Simulation summary

crystal & space group & functional & remark & average altermagnetic spin splitting (HSE06) [eV] \\
\hline
KCuNiO3 & P4122 & a test of r2SCAN's magnetic order (no splitting calculated) & - & 0.000 \\
Co2O(PO4) & P1 & a test of r2SCAN+U's magnetic order (no splitting calculated) & - & 0.000 \\
chromium borate & Pnma, no. 62 & a study of an altermagnet's splitting in HSE06 (with r2SCAN+U's k-mesh correction) & from a coarse k-mesh & 0.021 \\
perovskite NiLiH$_3$ & - & a test of r2SCAN's magnetic order (no splitting calculated) & - & 0.000 \\
monazite lanthanum chromate(V) & - & a test of r2SCAN's magnetic order (no splitting calculated) & - & 0.000 \\
chromium(II) chloride & Pnnm, no. 58 & a test of r2SCAN+U's magnetic order (no splitting calculated) & - & 0.000 \\
TcNbO$_4$ & P-42$_1$m, no. 113 & a study of an altermagnet's splitting in HSE06 (with r2SCAN's k-mesh correction) & from a coarse k-mesh & 0.111 \\
MnGeO4 & I41md & a study of an altermagnet's splitting in HSE06 (with r2SCAN's k-mesh correction) & from a coarse k-mesh & 0.051 \\